Simulation summary

At the DFT-PBEsol level, Sn3Si5 (space group P-43m) shows a bulk elastic modulus of 68 GPa. In the lab, unstrained ZnO (P63mc) shows a band gap of 3.44 eV (0 K, direct). At the PBE0@PBE level, wurtzite ZnO (space group P63mc) (+2.25% uniaxial strain along [0001]) shows a theoretical E_g of 3.26 eV. According to PET-OMAD-S (machine-learned potential), Al4SbAs3 (space group I-42m) has a volume of 24.3 Å3/atom. At the DFT-PBE level, NbGe3 (space group I4/mmm) shows a theoretical E_g of 0.00 eV.